First-principles data

At the r2SCAN+rVV10 level, the etch step H(g) → H (on the site's neighbour Ge), with the surface's Ge-Ge parted (the first reaction of H• near the Ge-Ge back bond of (*Ge)3GeH) on slab of Ge(111) whose top-layer atoms are each capped with one H (1.25 nm² slab model) (remark: not checked against measurements) shows a reaction energy (from the separated reactants to the product) of -0.74 eV. According to optB88-vdW//rev-vdW-DF2, the reaction Mo(cyclo[CCHCHCHCH])(Cp)* → Mo(Cp)* + cyclo[CCHCHCHCH]* on Mo/N-terminated β-Mo2N(001) (remark: this method puts whole depositions too far uphill; an adsorbate's ring lies on the surface, and has nearly left its metal) has a reaction energy (each species adsorbed separately) of 0.29 eV. At the RPBE//r2SCAN+rVV10 level, the reaction WCl5 → WCl4* + Cl* (dissociative adsorption) on Ti(0001) surface, no adsorbates or surface termination groups (lateral cell area of 1.19 nm²) (remark: not checked against measurements; its electronic state is in doubt; r2SCAN+rVV10's magnetism here may be an artefact) shows a reaction energy (from the separated reactants to the product) of -6.12 eV and a reaction energy (from the separated reactants to the product, at the best site found) of -7.29 eV. According to r2SCAN+rVV10//rev-vdW-DF2, the elementary step Si2H6(ads) → SiH3SiH2(ads) + H(ads) on PF3-precovered (2.9 nm⁻²) δ-Ni2Si(100) with Ni termination, indexed in the b < a < c setting (lateral cell area: 1.05 nm²) (remark: not checked against measurements; the layer rearranges into a higher form than its reference, and a lower one may exist; it may split as it lands) has a reaction energy (each species adsorbed separately) of -0.18 eV. According to rev-vdW-DF2, adsorbed CH2C → adsorbed CHC + adsorbed H on η2-CuAl(001) with Al/Cu termination, lattice axes labelled so that b < c < a (remark: not checked against measurements) has a reaction energy (each species adsorbed separately) of 0.54 eV. At the RPBE//rev-vdW-DF2 level, Hf(CH3)* dissociation to Hf(CH2)* + H* on the HfN(100) surface exposing both Hf and N (remark: this method puts whole depositions too far uphill) shows a reaction energy (each species adsorbed separately) of -0.19 eV. At the optB88-vdW//rev-vdW-DF2 level, the reaction Ti(N(CH3)2)2(NH)Cl* → Ti(N(CH3)2)2(HCl)N* on N/Ti-terminated TiN(100) (remark: this method puts whole depositions too far uphill) shows a reaction energy (each species adsorbed separately) of 2.65 eV. According to r2SCAN+rVV10, the etch step HCl(g) → Cl (on 2 Zr) + H (on 1 O), with the surface's O-Zr formed (HCl splitting its H-Cl bond, starting over Zr and O) on clean m-ZrO2 (001) surface (1.07 nm² slab model) (remark: not checked against measurements; the surface is metastable, as it has a lower form) has a reaction energy (from the separated reactants to the product) of -1.69 eV. At the HSE06-D3(BJ)//r2SCAN+rVV10 level, the ligand transfer Cl* + Hdmae → dmae* + HCl (dmae = 2-dimethylaminoethoxide), which hands dmae to a top Mg atom (originally bonded to 5 Cl) on MgCl2(10-14) (1.56 nm² cell) (remark: not checked against measurements; the product has a lower form) shows a reaction energy (from the separated reactants to the separated products) of -0.31 eV and a desorption energy of the gaseous product of 0.34 eV. At the r2SCAN+rVV10 level, the reaction NH3(g) → NH2* + H* (dissociative adsorption; NH2 goes to the B atom and H to the N atom) at two bonded surface atoms (bare B and bare N) on clean (10-10)-oriented GaN surface (lateral cell area of 1.32 nm²) (remark: not checked against measurements) shows a reaction energy (from the separated reactants to the product) of -1.25 eV. According to RPBE//rev-vdW-DF2, the elementary step SiH2CH3* → CH3* + SiH2* over Si/Ti-terminated C54-TiSi2(131) with lattice axes ordered a < b < c (remark: not checked against measurements) has a reaction energy (each species adsorbed separately) of 0.27 eV. According to rev-vdW-DF2, the reaction HCHO* → HCO* + H* on Rh(100) (remark: not checked against measurements) has a reaction energy (each species adsorbed separately) of -0.58 eV. At the RPBE//r2SCAN+rVV10 level, the etch step *PdCl + *Cl → PdCl2(g) (the Pd is an adatom, and takes Cl from the terrace) on Pd(111) with 3.8 Cl/nm² on the terrace (A = 1.05 nm² per surface cell) (remark: not checked against measurements; its electronic state is in doubt; the open-shell product is less sure) shows a reaction energy (to the separated products) of 1.61 eV, a desorption energy of the gaseous product of 2.02 eV and a desorption energy of the gaseous product (from its lowest adsorbed form found) of 2.17 eV. According to r2SCAN+rVV10//rev-vdW-DF2, the reaction cyclo[CCCCHCH]* → CCHCHCC* on Al-terminated D023-ZrAl3(110) (remark: not checked against measurements) has a reaction energy (each species adsorbed separately) of 0.16 eV. At the r2SCAN+rVV10 level, the reaction S-S + H2 → S-H + H-S of one molecule with one S-S bond in GeS2 with an amorphous structure (mean value for 2 representative bonds) (remark: this method missed its lab check on reaction energies; a learned potential made the glass; many such bonds gave no path; at some sites it includes a lasting rearrangement of the glass) shows a reaction energy (from the free gas and the empty glass, negative if favourable) of -0.82 eV. At the optB88-vdW//rev-vdW-DF2 level, CH2CO* → CHCO* + H* on Cu(111) (remark: not checked against measurements) shows a reaction energy (each species adsorbed separately) of -0.03 eV.